Calculated properties

- monoclinic hafnium titanate (HfTiO4) [P2/c], -1% uniaxial strain along [001]: DFT-PBE (remark: doubtful) hole effective mass m_h* harmonically averaged over directions 2.005 m0